Calculations on the first intermediate in the aqueous oxidation of the Al-N bond of Al(OH)2(H2O)-NH2 (a cluster model of AlN) by Br2 (3 further explicit waters, etchant at 1 mol/L, multistep oxidation; at this point: with the bond whole and no new group other than water on the metal) with B3LYP-D4/C-PCM yield an Al(central)–N(leaving) bond length of 1.958 angstrom.
Calculations on the first transition state in the aqueous cleavage of the Al-N bond of Al(OH)2(H2O)-NHAl(OH)2(H2O) (a cluster model of AlN) by oxalic acid (3 further explicit waters, etchant at 1 mol/L, a path on which the metal first binds the new group; at this point: Al-O forms) with B3LYP-D4/C-PCM yield an Al(central)–N(leaving) bond length of 1.910 angstrom, an imaginary frequency magnitude of 92 cm-1, an Al···O distance for the bond being formed of 2.363 angstrom and a ∠(forming bond, bond to LG) of 80 °.